Computed values

crystal, case, theory, remark, result
the second intermediate in the aqueous cleavage of the Si-O bond of Si(NHSiH3)2(OH)-OSiH3 (a cluster model of silicon oxynitride) by HF with H3O⁺, "3 further explicit waters, etchant at 1 mol/L, its parts already together, associative path; at this point: adduct", B3LYP-D4/C-PCM, -, Si-O distance (bond to the leaving group) 1.630 Å; Si-F distance (new bond) 1.632 Å; angle between the new bond and the bond to the leaving group 117 degrees
gaseous MoBr2(CO)2, name: dibromodicarbonylmolybdenum, binary-encounter-Bethe (BEB) theory on Hartree-Fock orbitals with an ωB97M-V threshold, not checked against measurements; Hartree-Fock's electronic state may differ from DFT's, total electron-impact ionization cross section at 70 eV 16.8 Å²; total electron-impact ionization cross section at 100 eV 16.4 Å²; total electron-impact ionization cross section at 200 eV 13.1 Å²; total electron-impact ionization cross section at 500 eV 7.76 Å²; total electron-impact ionization cross section at 1000 eV 4.73 Å²
amorphous HfO2 with 6.7 OH groups/nm², "surface Hf atom (bonded to 6 O, and to O of the adsorbate; 3.1 Å below the adsorbate-free surface's top heavy atom; one of 2 alike) beside adsorbed atomic O, coverage 0.84 per nm²", HSE06 ΔSCF on r2SCAN+rVV10 geometries, "its lab check passed, but had no case like this; one small patch, and a learned potential made the glass; a bond of the surface opens; less sure for a transition metal in a compound", core-level Hf 4f7/2 binding-energy shift (relative to the substrate's own line) 0.27 eV
Ge(001)-(2×1)-H surface, "reaction SiH2Cl2(g) + H* → SiH2Cl* + HCl(g) (exchange with a surface group; the two bonds swap partners) at a surface Ge atom, 2.56 nm² cell", transition-state theory on HSE06-D3(BJ)//r2SCAN+rVV10, not checked against measurements, "log10 of the rate of crossing the barrier in s⁻¹ (from the gas at 1 Torr, per free site, 300 °C) -9.0; log10 of the rate of crossing the barrier in s⁻¹ (from the gas at 1 Torr, per free site, 400 °C) -7.3; log10 of the rate of crossing the barrier in s⁻¹ (from the gas at 1 Torr, per free site, 500 °C) -6.0; log10 of the rate constant of crossing the barrier in s⁻¹ (from the adsorbed state, 300 °C) -1.5; log10 of the rate constant of crossing the barrier in s⁻¹ (from the adsorbed state, 400 °C) 0.7; log10 of the rate constant of crossing the barrier in s⁻¹ (from the adsorbed state, 500 °C) 2.3"
yttrium- and gadolinium-doped Pca2_1 ZrO2 with the two dopants on 6.25% and 6.25% of the cation sites respectively and 3.12% of the O sites vacant for charge compensation, "stress-free, one quasi-random Zr28Y2Gd2O62 cell", r2SCAN+rVV10, a more distorted form of the stress-free polar phase is lower, effective coordination number of Y 6.8; mean bond length of Y 2.294 Å; effective coordination number of Zr 6.5; mean bond length of Zr 2.137 Å; effective coordination number of Gd 6.9; mean bond length of Gd 2.333 Å
Cd segregated at the Σ7 (321)[-111] symmetric tilt grain boundary in fcc Al, one solute atom per 1.19 nm², PBEsol, only its sign in r2SCAN was checked against measurements, Rice-Wang change in the work of separation per solute atom (negative if embrittling) (solute left where the cleavage finds it) -0.16 eV
Si-terminated (021) surface of C49-TiSi2 (indexed with a < c < b) with a layer of adsorbed N atoms, 1.36 nm² cell, RPBE//rev-vdW-DF2, not checked against measurements, "mean formation energy per adsorbate (0.7 per nm², against N2(g)) -0.86 eV; mean formation energy per adsorbate (2.2 per nm², against N2(g)) -0.85 eV; mean formation energy per adsorbate (3.7 per nm², against N2(g)) -0.84 eV; mean formation energy per adsorbate (5.9 per nm², against N2(g)) -0.67 eV"
rutile (titanium dioxide), "titanium vacancy defect (Vac_Ti), charge 0, spin 1, about C1 symmetry, nucleus: O with 3 Ti at 1.93 to 2.05 Å, 2.65 Å from the atom with the most spin", DD-PBE0 on HSE06 geometries, the state is in doubt, isotropic ¹⁷O hyperfine coupling a -2.38 MHz; axial ¹⁷O hyperfine coupling b (A∥ = a + 2b) -2.16 MHz; quadrupole coupling eQVzz/h of ¹⁷O 1.53 MHz; net spin on the atom (in its Voronoi cell) 0.022 electrons
bilayer of H-MoSTe (Te-Mo-S from the bottom) on WSe2 in AbA AcA stacking, "sites lettered from the bottom, anions in capitals, strained to a common lattice", optB86b-vdW, not checked against measurements, electrostatic potential step (vacuum above minus below) -1406.0 mV
gaseous TaO2Br, name: bromodioxotantalum, ωB97M-V//ωB97X-D3(BJ), -, O 2p share of the orbital emptied by vertical ionization 96 %; root-mean-square radius of the orbital emptied by vertical ionization 1.7 Å
an antiparallel bilayer of PtSe2 sliding from AbC AcB to AbC BaC stacking, "under a vertical pressure of 2 GPa, sites lettered from the bottom, anions in capitals", rev-vdW-DF2, not checked against measurements, lattice constant (fixed at the lone layer's) 3.713 Å; change in the electrostatic potential step (vacuum above minus below) -214.7 mV; switchable 2D polarization (half the magnitude of the change in the vertical dipole per area) 0.950 pC/m; 2D elastic constant C11 of one layer 71.7 N/m; 2D elastic constant C12 of one layer 19.9 N/m
F⁻-promoted aqueous Si-Si hydrolysis in Si(SiH3)(OH)2-SiH3 (Si cluster model), "3 further explicit waters, etchant at 1 mol/L, associative path", LC-ωPBE-D3(BJ)/SMD//B3LYP-D4, this method missed its lab check; the change with temperature is unreliable, "log10 of the Eyring rate per bond in s⁻¹ (80 °C, 1 mol/L of etchant) -1.0"